Simulation summary

formula & space group & system & method & result \\
\hline
Cd2ZnTi & P4/mmm & - & PBEsol & N(E) within ~0.2 eV of E$_F$ 0.887 states/eV per atom; Fermi-surface average of v$_F$ 3.292 10⁵ m/s; Poisson's ratio (Hill) 0.330 \\
Sn4GeSSe9 & Cm & - & rev-vdW-DF2 & E$_f$ -0.3 eV atom⁻¹ \\
D022 vanadium trialuminide & - & -1% biaxial strain in the (110) plane & WC & N(E) within ~0.2 eV of E$_F$ 0.247 states/eV per atom; Fermi-surface average of v$_F$ 2.005 10⁵ m/s; energy relative to the unstrained structure 2.901 meV atom⁻¹; direction-averaged in-plane stress σ$_{ip}$ (positive for tension) -3.428 GPa \\
NbPd$_2$ & Immm, No. 71 & - & rMS-RPBEl & N(E) within ~0.2 eV of E$_F$ 0.621 states/eV per atom; Fermi-surface average of v$_F$ 5.477 10⁵ m/s \\